Formula & Space group & System & Method & Remark & Result \\
\hline
wurtzite gallium(III) nitride & P6$_3$mc & F$_{\mathrm{i}}$ defect, charge 0, spin 1/2, about Cs symmetry, nucleus: Ga with 4 N at 1.93 to 1.95 Å, 4.1 Å from the atom with the most spin, mean of 2 alike & PBEsol on HSE06 geometries & this charge is never the stable one; the sign means little, as η is near 1 & ⁶⁹Ga nuclear quadrupole coupling eQV_zz/h -1.35 MHz \\
IGZO & P2/m & W$_{\mathrm{In}}$–Va$_{\mathrm{Ga}}$, Ga and Zn ordered in rows, charge +1, spin 1/2, on the In site with 6 O at a mean 2.19 Å, about C1 symmetry, nucleus: Ga with 5 O at 1.81 to 2.15 Å, 2.15 Å from the atom with the most spin & HSE06 & not fully relaxed & ⁶⁹Ga nuclear quadrupole coupling eQV_zz/h -19.7 MHz; EFG asymmetry parameter η 0.35; spin density integrated over the atom's Voronoi cell -0.006 electrons; net s-electron spin within the atom's projector augmented-wave sphere -0.003 electrons; spin-up minus spin-down p occupation in the atom's PAW sphere -0.005 electrons \\
beta-Ga2O3 & C2/m & C on O's site next to N on O's site, charge 0, spin 1/2, on the O site with 3 Ga at a mean 1.87 Å and the O site with 3 Ga at a mean 1.87 Å, about Cs symmetry, nucleus: Ga with 3 O at 1.83 to 1.86 Å and 1 C at 2.05 Å, 2.05 Å from the atom with the most spin, mean of 2 alike & PBEsol on HSE06 geometries & this charge is never the stable one & ⁶⁹Ga nuclear quadrupole coupling eQV_zz/h -22.2 MHz; spin density integrated over the atom's Voronoi cell 0.071 electrons \\